Calculated properties

When Ge on S's site in free-standing monolayer 2H-MoS2 is calculated with HSE06 (remark: a lower bound, as the guest's own compounds aren't counted; not checked against measurements), the formation energy at q = 0 under molybdenum-rich conditions with diamond-cubic germanium as the Ge source is 1.90 eV and the formation energy at q = 0 under sulfur-rich conditions with diamond-cubic germanium as the Ge source is 3.36 eV.